First-principles data

| formula | space group | system | functional | remark | result |
|---|---|---|---|---|---|
| RuV8 | I4/mmm | (110) slab, 12.6 Å film | DFT-PBEsol | - | electronic density of states near the Fermi level (within about 0.2 eV) 1.262 states/eV per atom |
| HfCl2 | Cm | - | MACE-MPA-0+D3(BJ) (machine-learned potential) | doubtful: it relaxed to a cell whose proportions differ from the given one's by over 8% | atomic volume 22.4 Å^3/atom |
| Ga6SSe5 | Cm | - | GLLB-SC | - | conduction-band effective mass 0.16 m0 |
| ordered Cd0.375Zn0.625S0.5Se0.5 | P3m1 | neutral antisite Se on the S sublattice (site 1 of 4), 48-atom cell, from the pure elements | DFT (r2SCAN) | - | E_form 0.10 eV |
| ordered Mg0.2Cd0.6Zn0.2Te | R3m | - | DFT (LDA) | - | calculated bandgap energy 0.76 eV |
| TeZr3 | P4/mmm | (110) slab, 7.8 Å film | SCAN+rVV10 | - | electronic density of states near the Fermi level (within about 0.2 eV) 1.141 states/eV per atom |
| Au3Pd4 | C2/m | - | AM05 | - | electronic density of states near the Fermi level (within about 0.4 eV) 1.153 states/eV per atom |
| InNb | I4/mmm | neutral interstitial N, 24-atom cell | mBEEF | - | electronic density of states near the Fermi level (within about 0.4 eV) 0.556 states/eV per atom |